compound; space group; system; method; theoretical electronic band gap [eV]; lab value
HfSi3O8; C2; at 9 GPa; HSE06@PBE; 5.92; -
CoCl2; -; sheet; DFT-HSE06; 3.85; -
trigonal ordered Hf0.5Zr0.5S2; P-3m1, trigonal; -4.5% strain along [1-100], no Poisson relaxation; GLLB-SC; 1.16; -
sodium chloride; -; -; GW (G₀W₀@PBEsol); 8.05; band gap 8.5 eV (NaCl structure, approximate value)
α-quartz germanium dioxide; -; +2.4% (0001) biaxial strain, out-of-plane dimension fixed; HSE06@PBE; 5.22; unstrained GeO2 (hexagonal, quartz type, P3121): band gap 6.6 eV
rock-salt scandium nitride; -; -; MS2; 0.27; band gap 0.9 eV
cubic perovskite strontium titanate; -; (111) biaxial strain, ε = -1%; WC; 1.77; unstrained SrTiO3 (perovskite, Pm-3m): band gap 3.25 eV (indirect)
trigonal indium scandium manganese oxide InScMn2O6; P-3m1, trigonal; non-spin-polarized; DFT (LDA); 0.00; -